Computed values

Calculations on orthorhombic MnGeN$_{2}$ with r²SCAN+rVV10 yield a largest atom-resolved magnetic moment of 3.84 μ_B, a J$_{s}$ of 0.00 T and an energy by which FM order is favored over the best competing order of -236 meV per magnetic atom. When it is measured, the ordered moment is 3.5 μB (for Mn, 298 K).
With r²SCAN, we obtain for cotunnite-type PbF$_{2}$ a density of 8.62 g/cm3, a signed distance to the hull of all other phases (positive above) of 27 meV/atom and a cohesion energy of 4.06 eV/atom. Measurements on PbF2 (Pnma) find a density of 8.24 g/cm³ (α, orthorhombic) and a cohesive energy of 244.2 kcal/mol (PbCl2 type).
With r²SCAN, we obtain for Fe$_{4}$IrAl$_{8}$ (I4/mmm) a largest atom-resolved magnetic moment of 0.81 μ_B, a J$_{s}$ of 0.00 T, an absolute DOS spin polarization at E$_{F}$ of 0.0 % and an energy by which FM order is favored over the best competing order of -9 meV per magnetic atom.
With the learned potential PET-MAD, at its own relaxed structure and not DFT's, we obtain for BaCuTi$_{2}$O$_{6}$ (I$\bar{4}$m2) a mean atomic volume of the MLFF-optimized structure of 13.29 Å3/atom, an E$_{f}$ (MLIP energies, MLIP-relaxed geometries) of -2.642 eV/atom and a machine-learned force field energy above the hull of competing phases at MLFF-optimised geometries of 235 meV/atom.
Calculations on MnIrGa (P63/mmc) with r²SCAN yield a density of 12.19 g/cm3, a signed distance to the hull of all other phases (positive above) of 23 meV/atom, a cohesion energy of 4.84 eV/atom and an electronic density of states at the Fermi level N(E$_{F}$) of 0.41 per eV per atom.
With GGA-PBE, we obtain for Cs$_{2}$CaBi$_{3}$ (P6$_{3}$/mmc) a net spin moment of 0.00 μB/atom.
Calculations on MnFeAs2 (P21/m) (no spin) with r²SCAN yield an enthalpy of formation of 0.07 eV/atom.
Calculations on PdTiF$_{6}$ (P312) with r²SCAN yield a calculated energy band gap of 2.29 eV.
Calculations on BiSI (C2/m) with r²SCAN+D4 yield a density of 6.37 g/cm3. In the lab, BiSI (paraelectric phase I, Pnma) shows a density of 6.6 g/cm³.
With r²SCAN, we obtain for LiCo$_{2}$VS$_{4}$ (Fmm2) a largest atom-resolved magnetic moment of 1.73 μ_B, a J$_{s}$ of 0.00 T and an energy by which FM order is favored over the best competing order of -12 meV per magnetic atom.
Calculations on Hf2PTe2 (R-3m) with HSE06+D3 yield a density of 9.32 g/cm3 and a signed distance to the hull of all other phases (positive above) of -15 meV/atom.
Calculations on As$_{2}$P$_{2}$Te (P2$_{1}$) with r²SCAN yield a density of 4.04 g/cm3 and a cohesion energy of 2.92 eV/atom.